Computed values

N(CH3)2-elimination step of adsorbed Mo((CH3)3CN)2(N(CH3)2)2 on Mo(110) at an B areal density of 24.0 nm⁻², yielding Mo((CH3)3CN)2(N(CH3)2)* and N(CH3)2*, cell cross-section 1.75 nm^2 / r2SCAN+rVV10//rev-vdW-DF2 (remark: the same calculation in rev-vdW-DF2 missed its lab check on clean surfaces' barriers; the search may have missed a lower arrangement of the layer) / activation barrier from the adsorbed reactant 0.35 eV / energy of the transition state relative to the gas-phase reactant -4.03 eV / energy of the transition state less that on the clean surface, both relative to the gas 0.51 eV
the reaction CHCH2NH2* → CCH2NH2* + H* on Co/Si-terminated CoSi2(110) / RPBE//rev-vdW-DF2 (remark: a much lower path may exist) / activation barrier from the adsorbed reactant 1.44 eV
decomposition of adsorbed RhCl(PF3)2 to adsorbed RhCl(PF3) and adsorbed PF3 on Rh(111) with 5.1 preadsorbed O atoms per nm², cell cross-section 1.57 nm^2 / RPBE//rev-vdW-DF2 (remark: the barrier may be too high, as the path starts above the reactants' lowest state) / activation barrier from the adsorbed reactant 0.88 eV / energy of the transition state relative to the gas-phase reactant 0.07 eV / energy of the transition state less that on the clean surface, both relative to the gas 1.48 eV
reaction Ru(C2H5)Cp(CO)2* → RuCp(CO)2* + C2H5* on Ru(0001) precovered with 5.0 C2H5 per nm², cell cross-section 1.59 nm^2 / rev-vdW-DF2 (remark: this method missed its lab check on clean surfaces' barriers; the layer rearranges into a higher form than its reference, and a lower one may exist; the search may have missed a lower arrangement of the layer) / activation barrier from the adsorbed reactant 0.80 eV
elementary step Ir(acac)(CO)2* → Ir(CH3C(O)CC(CH3)O)(CO)2* + H* on NH-precovered Ir(111) (5.6 NH/nm²), 1.61 nm² cell, acac: acetylacetonate / rev-vdW-DF2 (remark: this method missed its lab check on clean surfaces' barriers; the layer has a lower arrangement that the search missed; the barrier may be far too high, as the path may not begin at the reactant's lowest pose; the layer rearranges into a higher form than its reference, and a lower one may exist; the search may have missed a lower arrangement of the layer) / activation barrier from the adsorbed reactant 1.28 eV / energy of the transition state relative to the gas-phase reactant -1.12 eV
the reaction Al(acac)I2* → AlI2* + acac* on Al/Cu-terminated θ-CuAl2(101), acac: acetylacetonate / optB88-vdW//rev-vdW-DF2 (remark: the same calculation in rev-vdW-DF2 missed its lab check; the path may rise further; only an estimate, as no saddle converged) / activation barrier from the adsorbed reactant 0.21 eV / energy of the transition state relative to the gas-phase reactant -1.09 eV
H transfer from adsorbed CH2CCH2 to the Mo/Si-terminated tetragonal MoSi2(110) surface to give CH2CCH* and H* / r2SCAN+rVV10//rev-vdW-DF2 (remark: the same calculation in rev-vdW-DF2 missed its lab check) / activation barrier from the adsorbed reactant 0.68 eV / energy of the transition state relative to the gas-phase reactant -1.95 eV
AlClF* → AlCl* + F* on the Al-terminated NiAl(100) surface / rev-vdW-DF2 (remark: this method missed its lab check) / activation barrier from the adsorbed reactant 0.38 eV
reaction Ru(Me-amd)(CO)2* → Ru(Me-amd)(CO)* + CO* on Al/Ru-terminated RuAl(110), Me-amd: N,N'-dimethylacetamidinate / rev-vdW-DF2 (remark: this method missed its lab check; an earlier saddle may be higher) / activation barrier from the adsorbed reactant 0.33 eV